First-principles data

With hybrid DFT (HSE06), we obtain for a germanium-for-aluminum substitution (Ge<sub>Al</sub>) in Hf<sub>3</sub>Rh<sub>2</sub>Al<sub>3</sub> in #189 (1 of 9 replaced) (remark: doubtful: it includes the strain energy of another functional's geometry) a ΔE<sub>sub</sub> of -0.11 eV.

Calculations on P substituting for C (site 2 of 2) in HfTi7C2N2 in Pmm2 (1 in 8) with DFT-LDA (remark: doubtful: it includes the strain energy of another functional's geometry) yield a ΔE<sub>sub</sub> of 0.53 eV.